First-principles data

Ag1 Ba1 Sb1 Se3(010) surface [P2₁/m, #11], film 6.3 angstroms in thickness
functional: HSE06
remark: doubtful: it includes the strain energy of another functional's geometry
specific surface energy: 0.5 J m⁻²

SrLa5In6 [Immm], (100) surface, 8.3 Å film
functional: MACE-MPA-0 (machine-learned potential)
specific surface energy: 0.6 J m⁻²

Co2 Fe1 Ni2(110) surface [I4mm, #107], film 7.0 angstroms in thickness
functional: HSE06
remark: doubtful: it includes the strain energy of another functional's geometry
specific surface energy: 1.7 J m⁻²

L12 VCo₃(111) surface, film 10.0 angstroms in thickness
functional: PET-OMat-S (machine-learned potential)
specific surface energy: 2.5 J m⁻²